{"formula": "MgZn3S2Se2", "sg": "R3m", "xc": "SCAN+rVV10", "remark": "doubtful: the cell isn't fully relaxed", "calculated direct band gap [eV]": 2.132}
{"formula": "N-niobia", "case": "(001) biaxial strain, ε = +2%", "xc": "DFT-PBEsol", "calculated direct band gap [eV]": 1.886, "experimental value": "unstrained Nb2O5 (orthorhombic, Pbam): band gap 3.5 eV"}
{"formula": "triclinic C7H7ClO4", "sg": "P-1, No. 2", "case": "pressurized to 1 GPa", "xc": "HSE06+D3(BJ)", "remark": "doubtful: the cell isn't fully relaxed", "calculated direct band gap [eV]": 3.845, "direction-averaged hole mass m_h (harmonic mean) [m_0]": 4.235}
{"formula": "CH4N2Se", "sg": "P-421m", "xc": "r²SCAN+D3(BJ)", "calculated direct band gap [eV]": 3.890}